{"formula": "GeSiO4", "sg": "Cmmm, orthorhombic", "case": "under +2% of biaxial strain in the (001) plane ({001} on the underlying tetragonal axes)", "xc": "GGA-PBEsol", "a-axis length [angstrom]": 6.183, "unit cell dimension b [angstrom]": 6.252, "unit cell dimension c [angstrom]": 2.754}
{"formula": "Mo4SeTe7", "sg": "P3m1, trigonal", "case": "Sb_Te defect (site 3 of 7), 1 in 21", "xc": "r²SCAN+rVV10", "a-axis length [angstrom]": 3.521, "unit cell dimension c [angstrom]": 27.76, "average of the 3 shortest interatomic distances from the doping site [angstrom]": 2.729, "change in cell volume per atom [%]": -1.019}
{"formula": "AlInSb2", "sg": "P-4m2, tetragonal", "xc": "r²SCAN", "a-axis length [angstrom]": 4.496, "unit cell dimension c [angstrom]": 6.372}
{"formula": "BiSb3Se2Te4", "sg": "R3m, rhombohedral", "case": "Mg_Sb defect (site 2 of 3), 11.1% Mg", "xc": "PBE+D3(BJ)", "a-axis length [angstrom]": 4.189, "unit cell dimension c [angstrom]": 58.68, "average of the 6 shortest interatomic distances from the doping site [angstrom]": 2.904, "change in cell volume per atom [%]": -1.375}
{"formula": "θ-Al2Cu", "sg": "I4/mcm", "case": "Zn substituting for Al, 1 in 16", "xc": "GGA-PBE", "a-axis length [angstrom]": 6.066, "unit cell dimension c [angstrom]": 4.863, "average of the 15 shortest interatomic distances from the doping site [angstrom]": 2.945, "change in cell volume per atom [%]": -0.072}
{"formula": "MoSSe", "case": "Ta_Mo defect in a sheet, 1 in 12", "xc": "GGA-PBE", "a-axis length [angstrom]": 3.271, "vertical height h between the lowest and highest atoms [angstrom]": 3.233, "average of the 6 shortest interatomic distances from the doping site [angstrom]": 2.522, "areal strain based on area per atom [%]": 1.338}
{"formula": "In8CoLa2", "sg": "P4/mmm, tetragonal", "case": "Pb_In defect (site 3 of 3), 12.5% Pb", "xc": "r²SCAN", "a-axis length [angstrom]": 4.687, "unit cell dimension c [angstrom]": 12.62, "average of the 12 shortest interatomic distances from the doping site [angstrom]": 3.392, "change in cell volume per atom [%]": 1.765}
{"formula": "Ga3InSe3S", "sg": "P3m1, trigonal", "xc": "PBE+D3(BJ)", "a-axis length [angstrom]": 3.795, "unit cell dimension c [angstrom]": 15.97}
{"formula": "BC2N", "sg": "Pmm2", "case": "Al substituting for B, 1 in 8", "xc": "GGA-PBEsol", "a-axis length [angstrom]": 2.554, "unit cell dimension b [angstrom]": 2.588, "unit cell dimension c [angstrom]": 3.704, "average of the 4 shortest interatomic distances from the doping site [angstrom]": 1.789, "change in cell volume per atom [%]": 4.811}
{"formula": "Nb3V2CN4", "sg": "Amm2", "case": "B substituting for N (site 2 of 4), 12.5% B", "xc": "r²SCAN", "a-axis length [angstrom]": 2.790, "unit cell dimension b [angstrom]": 2.921, "unit cell dimension c [angstrom]": 25.21, "average of the 6 shortest interatomic distances from the doping site [angstrom]": 2.240, "change in cell volume per atom [%]": 1.786}
{"formula": "Al2YSc3N6", "sg": "Pmm2, orthorhombic", "xc": "r²SCAN", "a-axis length [angstrom]": 3.110, "unit cell dimension b [angstrom]": 4.556, "unit cell dimension c [angstrom]": 9.364}
{"formula": "Sn2CdMgSe4", "sg": "Cmmm, orthorhombic", "case": "Cl_Se defect (next to 1 Cd, 1 Mg and 4 Sn), 12.5% Cl", "xc": "GGA-PBE", "a-axis length [angstrom]": 8.311, "unit cell dimension b [angstrom]": 11.92, "unit cell dimension c [angstrom]": 4.153, "average of the 6 shortest interatomic distances from the doping site [angstrom]": 3.035, "change in cell volume per atom [%]": 2.122}